Calculated properties

Crystal; Space group; System; Theory; Remark; Result
monoclinic HfO2; P21/c; oxygen–silicon complex (O_i–Si_Hf), -2 charge state, on the oxygen site with 3 hafnium neighbors between 2.04 and 2.14 Å; r²SCAN; "such values missed their lab check, which had only other elements; the frozen core may make Hf's shifts 10 to 20% too large"; "Hf 4f binding energy shift relative to defect-free bulk in the initial-state approximation (single atom 1.7 Å from the defect centre) -0.21 eV; initial-state Hf 4f core-level binding energy shift relative to pristine bulk for an atom 2.4 Å from the defect center (3rd highest value among 3 inequivalent site types at that distance) -0.45 eV; initial-state ΔEB(Hf 4f) w.r.t. perfect crystal (one atom at r = 2.4 Å from defect center, 2nd highest value of 3 site types at this r) -0.20 eV; initial-state Hf 4f BE shift vs. pristine bulk (one atom at 2.4 Å from the defect center, highest-valued of 3 distinct environments there) 0.26 eV; Hf 4f binding energy shift relative to defect-free bulk in the initial-state approximation (single atom 4.7 Å from the defect centre) -0.33 eV; Hf 4f binding energy shift relative to defect-free bulk in the initial-state approximation (single atom 4.9 Å from the defect centre) -0.63 eV"
ordered Hf0.5Zr0.5O2; Pc; nitrogen–fluorine complex (N_O–F_O), polar orthorhombic phase, alternating Hf/Zr (001) layers, charge state -2, at the O site coordinated by 2 Zr (2.04–2.16 Å) and 1 Hf (2.13 Å) and the O site coordinated by 2 Hf (2.12–2.24 Å) and 2 Zr (2.15–2.26 Å); r²SCAN; such values missed their lab check, which had only other elements; "Hf 4f binding energy shift relative to defect-free bulk in the initial-state approximation (single atom 4.5 Å from the defect centre) -0.71 eV; Zr 3d binding energy shift relative to defect-free bulk in the initial-state approximation (single atom 5.4 Å from the defect centre) -0.45 eV"
hafnon (HfSiO4); -; fluorine at the oxygen position (F_O), q = +1; r²SCAN; "such values missed their lab check, which had only other elements; the frozen core may make Hf's shifts 10 to 20% too large"; "Hf 4f binding energy shift relative to defect-free bulk in the initial-state approximation (single atom 2.3 Å from the defect centre) 0.58 eV; Hf 4f binding energy shift relative to defect-free bulk in the initial-state approximation (single atom 2.5 Å from the defect centre) 0.51 eV"